Calculated properties

Mo/o-Hf₀.₅Zr₀.₅O₂/Mo stack in short circuit ((001)-oriented Pca2_1 film, (110)-oriented metal), bcc molybdenum constrained to the film's in-plane cell, ordered alloy 8 cationic layers thick, one domain, sharp interfaces, 1/6 surplus oxygen per outer-layer cation on the top-electrode side, polarization defined against cubic fluorite and pointing to that side by TASK on r²SCAN+rVV10 geometries (remark: the same calculation in HSE06 missed its lab check) → n-type SBH (polarization away from the interface) 1.96 eV, electron barrier height for polarization directed toward the interface 1.84 eV, p-type Schottky barrier with polarisation pointing away from the interface 3.39 eV, hole barrier height for polarization directed toward the interface 3.50 eV
wurtzite ZnO(0001) film sandwiched between N-terminated NbN(111) electrodes under short-circuit conditions, single-domain slab with 8 cation planes, NbN in the NaCl structure strained to fit it, atomically abrupt interfaces by PBEsol with a finer k-mesh on r²SCAN+rVV10 geometries (remark: the same calculation in HSE06 missed its lab check; an electrode reconstructed; sensitive to the k-mesh; carriers spilled into the film in r2SCAN+rVV10, so barriers and fields reflect a pinned band edge, not the interface) → n-type SBH (polarization away from the interface) -0.72 eV, electron barrier height for polarization directed toward the interface -0.17 eV, p-type Schottky barrier with polarisation pointing away from the interface 1.42 eV, hole barrier height for polarization directed toward the interface 0.88 eV
Pt(111)/wz-Al₀.₆₇Sc₀.₃₃N(0001)/Pt(111) heterostructure under short-circuit conditions, 8 cation planes thick, ordered alloy with zigzag chains of the rarer cation, fcc Pt strained to fit the film, abrupt single-domain model, with Si in place of all the outermost cations at its top interface, polarized away from the top interface by spin-polarized r²SCAN+rVV10 on geometries relaxed without spin (remark: the same calculation in HSE06 missed its lab check) → n-type SBH (polarization away from the interface) 1.74 eV, electron barrier height for polarization directed toward the interface 2.11 eV, p-type Schottky barrier with polarisation pointing away from the interface 1.44 eV, hole barrier height for polarization directed toward the interface 1.08 eV
wurtzite Al₀.₇₅Sc₀.₂₅N(0001) capacitor with Hf(0001) electrodes under short-circuit boundary conditions, 8 cation layers thick, ordered alloy with zigzag minority-cation chains, hcp Hf strained to match the film, single domain by r²SCAN+rVV10 (remark: the same calculation in HSE06 missed its lab check; an interface reacted) → n-type SBH (polarization away from the interface) 1.03 eV, electron barrier height for polarization directed toward the interface 1.84 eV, p-type Schottky barrier with polarisation pointing away from the interface 3.13 eV, hole barrier height for polarization directed toward the interface 2.33 eV
metal-ferroelectric-metal stack of (001)-oriented P4mm BaTiO₃ and Pt(001) electrodes at zero bias, 25 cation planes thick, ending in TiO2, fcc Pt strained to fit the film, abrupt single-domain model by PBEsol on r²SCAN+rVV10 geometries (remark: the same calculation in HSE06 missed its lab check; carriers spilled into the film in r2SCAN+rVV10, so barriers and fields reflect a pinned band edge, not the interface) → n-type SBH (polarization away from the interface) 0.26 eV, electron barrier height for polarization directed toward the interface -0.24 eV, p-type Schottky barrier with polarisation pointing away from the interface 1.56 eV, hole barrier height for polarization directed toward the interface 2.06 eV
metal-ferroelectric-metal stack of (001)-oriented P4mm PbTiO₃ and Pt(001) electrodes at zero bias, 17 cation planes thick, ending in TiO2, fcc Pt strained to fit the film, abrupt single-domain model, with Sn in place of all the outermost cations at its top interface, polarized away from the top interface by RPBE on r²SCAN+rVV10 geometries (remark: the same calculation in HSE06 missed its lab check) → n-type SBH (polarization away from the interface) 0.67 eV, electron barrier height for polarization directed toward the interface 0.39 eV, p-type Schottky barrier with polarisation pointing away from the interface 1.12 eV, hole barrier height for polarization directed toward the interface 1.39 eV
Cu(110)/wz-AlN(0001)/Cu(110) heterostructure under short-circuit conditions, ferroelectric: 8 cation layers, single domain, electrodes: FCC Cu strained to the ferroelectric, interfaces: abrupt by r²SCAN+rVV10 (remark: the same calculation in HSE06 missed its lab check) → n-type SBH (polarization away from the interface) 3.76 eV, electron barrier height for polarization directed toward the interface 2.57 eV, p-type Schottky barrier with polarisation pointing away from the interface 1.13 eV, hole barrier height for polarization directed toward the interface 2.32 eV
a shorted capacitor of tetragonal (P4mm) PbTiO3 (001) between RuO2-ended SrRuO3(001) electrodes, 17 cation planes thick, ending in PbO, cubic perovskite SrRuO3 strained to fit the film, abrupt single-domain model, with Ba in place of all the outermost cations at its top interface, polarized away from the top interface by spin-polarized r²SCAN+rVV10 on geometries relaxed without spin (remark: the same calculation in HSE06 missed its lab check; sensitive to spin; a band edge is near the Fermi level in r2SCAN+rVV10, so carriers may spill into the film) → n-type SBH (polarization away from the interface) 1.47 eV, electron barrier height for polarization directed toward the interface 0.14 eV, p-type Schottky barrier with polarisation pointing away from the interface 0.49 eV, hole barrier height for polarization directed toward the interface 1.82 eV
wurtzite Al₀.₆₇Sc₀.₃₃N(0001) capacitor with Ti(0001) electrodes under short-circuit boundary conditions, 8 cation layers thick, ordered alloy with zigzag minority-cation chains, hcp Ti strained to match the film, single domain by PBEsol with a finer k-mesh on r²SCAN+rVV10 geometries (remark: the same calculation in HSE06 missed its lab check; an electrode reconstructed; an interface reacted) → n-type SBH (polarization away from the interface) 0.63 eV, electron barrier height for polarization directed toward the interface 0.86 eV, p-type Schottky barrier with polarisation pointing away from the interface 2.12 eV, hole barrier height for polarization directed toward the interface 1.90 eV
Pt(001)/wz-AlN(0001)/Pt(001) heterostructure under short-circuit conditions, ferroelectric: 8 cation layers, single domain, electrodes: FCC Pt strained to the ferroelectric, interfaces: abrupt by RPBE on r²SCAN+rVV10 geometries (remark: the same calculation in HSE06 missed its lab check) → n-type SBH (polarization away from the interface) 3.00 eV, electron barrier height for polarization directed toward the interface 3.15 eV, p-type Schottky barrier with polarisation pointing away from the interface 1.34 eV, hole barrier height for polarization directed toward the interface 1.19 eV
a shorted capacitor of wurtzite AlN (0001) between Pd(111) electrodes, 8 cation planes thick, fcc Pd strained to fit the film, abrupt single-domain model by spin-polarized r²SCAN+rVV10 on geometries relaxed without spin (remark: the same calculation in HSE06 missed its lab check) → n-type SBH (polarization away from the interface) 3.61 eV, electron barrier height for polarization directed toward the interface 3.23 eV, p-type Schottky barrier with polarisation pointing away from the interface 1.30 eV, hole barrier height for polarization directed toward the interface 1.68 eV
a shorted capacitor of tetragonal (P4mm) BaTiO3 (001) between Pd(001) electrodes, 17 cation planes thick, ending in TiO2, fcc Pd strained to fit the film, abrupt single-domain model by PBEsol on r²SCAN+rVV10 geometries (remark: the same calculation in HSE06 missed its lab check; carriers spilled into the film in r2SCAN+rVV10, so barriers and fields reflect a pinned band edge, not the interface) → n-type SBH (polarization away from the interface) 0.29 eV, electron barrier height for polarization directed toward the interface -0.25 eV, p-type Schottky barrier with polarisation pointing away from the interface 1.51 eV, hole barrier height for polarization directed toward the interface 2.06 eV
short-circuited TiN(111)/Pca2_1-Hf₀.₅Zr₀.₅O₂(001)/TiN(111) heterostructure with each electrode terminated by its Ti plane, 8 cation planes thick, ordered alloy, rock-salt TiN strained to fit the film, abrupt single-domain model, polarization counted from cubic fluorite, with 1 O removed for each outermost cation at its top interface, polarized toward the top interface by TASK on r²SCAN+rVV10 geometries (remark: the same calculation in HSE06 missed its lab check; a band edge is near the Fermi level in r2SCAN+rVV10, so carriers may spill into the film) → n-type SBH (polarization away from the interface) 1.03 eV, electron barrier height for polarization directed toward the interface -0.01 eV, p-type Schottky barrier with polarisation pointing away from the interface 4.28 eV, hole barrier height for polarization directed toward the interface 5.32 eV
Ir/o-Hf₀.₅Zr₀.₅O₂/Ir stack in short circuit ((001)-oriented Pca2_1 film, (110)-oriented metal), idealized single-domain stack with sharp interfaces, ordered alloy film of 8 cation planes, its in-plane lattice imposed on cubic close-packed Ir, polarization taken as the change from cubic fluorite by RPBE on r²SCAN+rVV10 geometries (remark: the same calculation in HSE06 missed its lab check) → n-type SBH (polarization away from the interface) 2.03 eV, electron barrier height for polarization directed toward the interface 2.12 eV, p-type Schottky barrier with polarisation pointing away from the interface 2.13 eV, hole barrier height for polarization directed toward the interface 2.03 eV
Ru/o-Hf₀.₅Zr₀.₅O₂/Ru stack in short circuit ((111)-oriented Pca2_1 film, (0001)-oriented metal), 6 cation planes thick, ordered alloy, hcp Ru strained to fit the film, abrupt single-domain model, polarization counted from cubic fluorite, with Ta in place of all the outermost cations and 1/2 O added for each outermost cation at its top interface, polarized away from the top interface by r²SCAN+rVV10 (remark: the same calculation in HSE06 missed its lab check) → n-type SBH (polarization away from the interface) 1.20 eV, electron barrier height for polarization directed toward the interface 2.06 eV, p-type Schottky barrier with polarisation pointing away from the interface 3.40 eV, hole barrier height for polarization directed toward the interface 2.54 eV
a shorted capacitor of polar (Pca21) Hf0.5Zr0.5O2 (111) between V(111) electrodes, 6 cation planes thick, ordered alloy, bcc V strained to fit the film, abrupt single-domain model, polarization counted from cubic fluorite by r²SCAN+rVV10 (remark: the same calculation in HSE06 missed its lab check; an electrode reconstructed) → n-type SBH (polarization away from the interface) 0.97 eV, electron barrier height for polarization directed toward the interface 1.16 eV, p-type Schottky barrier with polarisation pointing away from the interface 3.61 eV, hole barrier height for polarization directed toward the interface 3.41 eV
short-circuited capacitor of tetragonal P4mm PbTiO₃(001) with Co-terminated CoAl(001) electrodes, 17-cation-layer film, PbO termination, CsCl-structured CoAl strained to the film lattice, abrupt monodomain model by r²SCAN+rVV10 (remark: the same calculation in HSE06 missed its lab check; sensitive to spin; carriers spilled into the film in r2SCAN+rVV10, so barriers and fields reflect a pinned band edge, not the interface) → n-type SBH (polarization away from the interface) 0.63 eV, electron barrier height for polarization directed toward the interface -0.17 eV, p-type Schottky barrier with polarisation pointing away from the interface 1.40 eV, hole barrier height for polarization directed toward the interface 2.19 eV
Al(111)/wz-Al₀.₆₇Sc₀.₃₃N(0001)/Al(111) heterostructure under short-circuit conditions, 8 cation planes thick, ordered alloy with zigzag chains of the rarer cation, fcc Al strained to fit the film, abrupt single-domain model, with 1/3 H added for each outermost cation at its top interface, polarized toward the top interface by HSE06 band edges on the r²SCAN+rVV10 line-up (remark: this method missed its lab check; an electrode reconstructed) → n-type SBH (polarization away from the interface) 1.18 eV, electron barrier height for polarization directed toward the interface 1.25 eV, p-type Schottky barrier with polarisation pointing away from the interface 3.01 eV, hole barrier height for polarization directed toward the interface 2.94 eV
RuAl(110)/wz-AlN(0001)/RuAl(110) stack in short circuit, monodomain ferroelectric 8 cation layers thick, CsCl-type RuAl constrained to its in-plane lattice, abrupt interfaces by LDA on r²SCAN+rVV10 geometries (remark: the same calculation in HSE06 missed its lab check; the electrode is strained by up to 6.2%; an electrode reconstructed) → n-type SBH (polarization away from the interface) 2.30 eV, electron barrier height for polarization directed toward the interface 2.58 eV, p-type Schottky barrier with polarisation pointing away from the interface 2.03 eV, hole barrier height for polarization directed toward the interface 1.75 eV
short-circuited ZrN(111)/Pca2_1-ZrO₂(001)/ZrN(111) heterostructure with each electrode terminated by its Zr plane, monodomain film of 8 cation layers, rocksalt ZrN electrodes strained to the film lattice, sharp interfaces, P relative to cubic fluorite by TASK on r²SCAN+rVV10 geometries (remark: the same calculation in HSE06 missed its lab check; the electrode is strained by up to 6.2%; a band edge is near the Fermi level in r2SCAN+rVV10, so carriers may spill into the film) → n-type SBH (polarization away from the interface) 0.84 eV, electron barrier height for polarization directed toward the interface 0.22 eV, p-type Schottky barrier with polarisation pointing away from the interface 4.28 eV, hole barrier height for polarization directed toward the interface 4.90 eV
wurtzite AlN(0001) film sandwiched between Ni-terminated NiSi₂(001) electrodes under short-circuit conditions, monodomain film of 8 cation layers, NiSi₂ in the fluorite structure strained to match it, abrupt interfaces by r²SCAN+rVV10 (remark: the same calculation in HSE06 missed its lab check; an electrode reconstructed) → n-type SBH (polarization away from the interface) 2.92 eV, electron barrier height for polarization directed toward the interface 2.19 eV, p-type Schottky barrier with polarisation pointing away from the interface 1.99 eV, hole barrier height for polarization directed toward the interface 2.71 eV
tetragonal (P4mm) PbZr₀.₅Ti₀.₅O₃(001) sandwiched between SrO-terminated SrRuO₃(001) electrodes under short-circuit conditions, 17 cation planes thick, ending in (Zr,Ti)O2, ordered alloy, cubic perovskite SrRuO3 strained to fit the film, abrupt single-domain model by PBEsol on r²SCAN+rVV10 geometries (remark: the same calculation in HSE06 missed its lab check; sensitive to spin; a band edge is near the Fermi level in r2SCAN+rVV10, so carriers may spill into the film) → n-type SBH (polarization away from the interface) 1.81 eV, electron barrier height for polarization directed toward the interface -0.02 eV, p-type Schottky barrier with polarisation pointing away from the interface 0.62 eV, hole barrier height for polarization directed toward the interface 2.45 eV
metal-ferroelectric-metal stack of (001)-oriented P4mm PbZr₀.₅Ti₀.₅O₃ and Al(001) electrodes at zero bias, 17 cation planes thick, ending in (Zr,Ti)O2, ordered alloy, fcc Al strained to fit the film, abrupt single-domain model by r²SCAN+rVV10 (remark: the same calculation in HSE06 missed its lab check; carriers spilled into the film in r2SCAN+rVV10, so barriers and fields reflect a pinned band edge, not the interface) → n-type SBH (polarization away from the interface) -0.24 eV, electron barrier height for polarization directed toward the interface 0.67 eV, p-type Schottky barrier with polarisation pointing away from the interface 3.04 eV, hole barrier height for polarization directed toward the interface 2.13 eV
short-circuited MoN(0001)/Pca2_1-Hf₀.₅Zr₀.₅O₂(001)/MoN(0001) heterostructure with each electrode terminated by its N plane, 8-cation-layer film, cation-ordered, MoN electrodes (NiAs structure) strained to the film's lattice, monodomain, sharp interfaces, polarization referenced to the cubic fluorite phase by RPBE on r²SCAN+rVV10 geometries (remark: the same calculation in HSE06 missed its lab check; the electrode is strained by up to 8.1%; an electrode reconstructed) → n-type SBH (polarization away from the interface) 2.33 eV, electron barrier height for polarization directed toward the interface 2.69 eV, p-type Schottky barrier with polarisation pointing away from the interface 1.85 eV, hole barrier height for polarization directed toward the interface 1.48 eV